Computed values

| Formula | Symmetry | System | Method | Lowest q = 0 optical phonon frequency ν_opt (minus sign if imaginary) [cm⁻¹] |
|---|---|---|---|---|
| ScTe | P63/mmc | at 3 GPa | DFT-r2SCAN | 80.41 |
| ordered Mg₀.₅Hg₀.₅S | I4̄2d | - | DFT-PBEsol | 35.12 |
| Be2Zn2STe3 | Pm | - | DFT-r2SCAN | 54.67 |
| AlB₂P₃ | P3m1 | -0.75% uniaxial strain parallel to [0001] | DFT-PBEsol | 106.9 |